First-principles data

rev-vdW-DF2 predicts that Ru(CH2CHCHCH2)/Ru(10-11) has a shortest bond from adsorbate Ru to surface Ru of 2.40 Å, a shortest C–Ru bond length between adsorbate and surface of 2.17 Å, a longest intra-adsorbate C-C bond length of 1.45 Å and a d_Ru–C of the adsorbed species of 2.12 Å.